DFT results

1. pristine NiSi(010) in the Pnma setting with b as the smallest lattice parameter, surface Si atom (bonded to 4 Ni and Si, and to F of the adsorbate; 0.1 Å above the adsorbate-free surface's top heavy atom) beside reacted HF (split into F (on Si) and H (on Si)), adsorbed at a surface density of 0.89 × 10¹⁴ per cm²: r2SCAN+rVV10 (remark: the thin slab distorts; the surface is metastable, as it has a lower form; other products may be lower) shortest bond length Si-Ni 2.26 Å, longest bond length Si-Ni 2.43 Å, bond length Si-Si 2.49 Å, bond length Si-F (to the adsorbate) 1.61 Å